First-principles data

At the Boltzmann equation in r2SCAN+U level, MgV4O10 (P-1) shows an off-diagonal share of the phonon thermal conductivity at 300 K in an r2SCAN+U BTE calculation of 5.00 % and a mean fractional linewidth ⟨Γ/ω⟩ at T = 300 K from the r2SCAN+U phonon Boltzmann equation of 1.80 %.
According to Boltzmann equation in r2SCAN+U, K2NiO2 (I4/mmm) has an off-diagonal share of the phonon thermal conductivity at 300 K in an r2SCAN+U BTE calculation of 4.97 % and a mean fractional linewidth ⟨Γ/ω⟩ at T = 300 K from the r2SCAN+U phonon Boltzmann equation of 3.86 %.
At the Boltzmann equation in r2SCAN+U level, CaMn2SnO6 (R3) shows an off-diagonal share of the phonon thermal conductivity at 300 K in an r2SCAN+U BTE calculation of 4.00 % and a mean fractional linewidth ⟨Γ/ω⟩ at T = 300 K from the r2SCAN+U phonon Boltzmann equation of 1.70 %.
At the Boltzmann equation in r2SCAN+U level, CuMnO2 (C2/m) shows an off-diagonal share of the phonon thermal conductivity at 300 K in an r2SCAN+U BTE calculation of 0.56 % and a mean fractional linewidth ⟨Γ/ω⟩ at T = 300 K from the r2SCAN+U phonon Boltzmann equation of 1.92 %.
At the Boltzmann equation in r2SCAN+U level, SrMgFe(PO4)2 (P-1) shows an off-diagonal share of the phonon thermal conductivity at 300 K in an r2SCAN+U BTE calculation of 38.38 % and a mean fractional linewidth ⟨Γ/ω⟩ at T = 300 K from the r2SCAN+U phonon Boltzmann equation of 5.99 %.
At the Boltzmann equation in r2SCAN+U level, Sr3CuMnO6 (C2/c) shows an off-diagonal share of the phonon thermal conductivity at 300 K in an r2SCAN+U BTE calculation of 7.49 % and a mean fractional linewidth ⟨Γ/ω⟩ at T = 300 K from the r2SCAN+U phonon Boltzmann equation of 1.83 %.
At the Boltzmann equation in r2SCAN+U level, Cu3ZnV4O14 (P1) shows an off-diagonal share of the phonon thermal conductivity at 300 K in an r2SCAN+U BTE calculation of 43.00 % and a mean fractional linewidth ⟨Γ/ω⟩ at T = 300 K from the r2SCAN+U phonon Boltzmann equation of 5.70 %.
According to Boltzmann equation in r2SCAN+U, karrooite (MgTi2O5) has an off-diagonal share of the phonon thermal conductivity at 300 K in an r2SCAN+U BTE calculation of 6.21 %, a lattice thermal conductivity anisotropy κ_max/κ_min at 300 K (r2SCAN+U, BTE) of 1.14, a lattice thermal conductivity along the least conductive direction at 300 K (BTE, r2SCAN+U) of 10.22 W m⁻¹ K⁻¹, a mean fractional linewidth ⟨Γ/ω⟩ at T = 300 K from the r2SCAN+U phonon Boltzmann equation of 2.59 % and an average lattice thermal conductivity at 300 K from the Boltzmann transport equation with r2SCAN+U of 10.90 W m⁻¹ K⁻¹.
According to Boltzmann equation in r2SCAN+U, Li3Ni5O10 (P1) has an off-diagonal share of the phonon thermal conductivity at 300 K in an r2SCAN+U BTE calculation of 7.00 % and a mean fractional linewidth ⟨Γ/ω⟩ at T = 300 K from the r2SCAN+U phonon Boltzmann equation of 1.80 %.
At the Boltzmann equation in r2SCAN+U level, BaCuZnF7 (P21/c) shows an off-diagonal share of the phonon thermal conductivity at 300 K in an r2SCAN+U BTE calculation of 20.60 % and a mean fractional linewidth ⟨Γ/ω⟩ at T = 300 K from the r2SCAN+U phonon Boltzmann equation of 3.26 %.
According to Boltzmann equation in r2SCAN+U, ZnMnSnO4 (P4_122) has an off-diagonal share of the phonon thermal conductivity at 300 K in an r2SCAN+U BTE calculation of 7.48 % and a mean fractional linewidth ⟨Γ/ω⟩ at T = 300 K from the r2SCAN+U phonon Boltzmann equation of 2.51 %.
At the Boltzmann equation in r2SCAN+U level, SrZnMn(PO4)2 (P-1) shows an off-diagonal share of the phonon thermal conductivity at 300 K in an r2SCAN+U BTE calculation of 17.12 % and a mean fractional linewidth ⟨Γ/ω⟩ at T = 300 K from the r2SCAN+U phonon Boltzmann equation of 2.99 %.
At the Boltzmann equation in r2SCAN+U level, Mg6MnO8 (Fm-3m) shows an off-diagonal share of the phonon thermal conductivity at 300 K in an r2SCAN+U BTE calculation of 3.86 % and a mean fractional linewidth ⟨Γ/ω⟩ at T = 300 K from the r2SCAN+U phonon Boltzmann equation of 0.88 %.
At the Boltzmann equation in r2SCAN+U level, LiNbO3-type NiTiO3 shows an off-diagonal share of the phonon thermal conductivity at 300 K in an r2SCAN+U BTE calculation of 3.00 % and a mean fractional linewidth ⟨Γ/ω⟩ at T = 300 K from the r2SCAN+U phonon Boltzmann equation of 1.60 %.
At the Boltzmann equation in r2SCAN+U level, CaVO2 (R-3m) shows an off-diagonal share of the phonon thermal conductivity at 300 K in an r2SCAN+U BTE calculation of 0.38 % and a r2SCAN+U average phonon linewidth-to-frequency ratio at 300 K of 0.7 %.
At the Boltzmann equation in r2SCAN+U level, Mg2Ni2Ta2O9 (P-3c1) shows an off-diagonal share of the phonon thermal conductivity at 300 K in an r2SCAN+U BTE calculation of 5.44 % and a mean fractional linewidth ⟨Γ/ω⟩ at T = 300 K from the r2SCAN+U phonon Boltzmann equation of 1.90 %.
According to Boltzmann equation in r2SCAN+U, RaCaCu2O4 (P4/mmm) has an off-diagonal share of the phonon thermal conductivity at 300 K in an r2SCAN+U BTE calculation of 6.89 % and a mean fractional linewidth ⟨Γ/ω⟩ at T = 300 K from the r2SCAN+U phonon Boltzmann equation of 3.30 %.
At the Boltzmann equation in r2SCAN+U level, Co2(CO3)(OH)2 (P2_1/c) shows an off-diagonal share of the phonon thermal conductivity at 300 K in an r2SCAN+U BTE calculation of 9.41 % and a mean fractional linewidth ⟨Γ/ω⟩ at T = 300 K from the r2SCAN+U phonon Boltzmann equation of 2.92 %.
According to Boltzmann equation in r2SCAN+U, La2Ni2O5 (C2/c) has an off-diagonal share of the phonon thermal conductivity at 300 K in an r2SCAN+U BTE calculation of 17.29 % and a r2SCAN+U average phonon linewidth-to-frequency ratio at 300 K of 3.8 %.
According to Boltzmann equation in r2SCAN+U, Ba6YMn(BO3)6 (P-1) has an off-diagonal share of the phonon thermal conductivity at 300 K in an r2SCAN+U BTE calculation of 13.10 % and a mean fractional linewidth ⟨Γ/ω⟩ at T = 300 K from the r2SCAN+U phonon Boltzmann equation of 2.31 %.
At the Boltzmann equation in r2SCAN+U level, Li2MnF6 (P4_2/mnm) shows an off-diagonal share of the phonon thermal conductivity at 300 K in an r2SCAN+U BTE calculation of 13.67 % and a mean fractional linewidth ⟨Γ/ω⟩ at T = 300 K from the r2SCAN+U phonon Boltzmann equation of 4.87 %.
At the Boltzmann equation in r2SCAN+U level, cubic SrMnO3 shows an off-diagonal share of the phonon thermal conductivity at 300 K in an r2SCAN+U BTE calculation of 7.20 % and a r2SCAN+U average phonon linewidth-to-frequency ratio at 300 K of 3.6 %.
At the Boltzmann equation in r2SCAN+U level, KCrO2 (P63/mmc) shows an off-diagonal share of the phonon thermal conductivity at 300 K in an r2SCAN+U BTE calculation of 0.58 % and a mean fractional linewidth ⟨Γ/ω⟩ at T = 300 K from the r2SCAN+U phonon Boltzmann equation of 0.79 %.
At the Boltzmann equation in r2SCAN+U level, Gd2W4O15 (P2_1/c) shows an off-diagonal share of the phonon thermal conductivity at 300 K in an r2SCAN+U BTE calculation of 37.58 % and a r2SCAN+U average phonon linewidth-to-frequency ratio at 300 K of 4.6 %.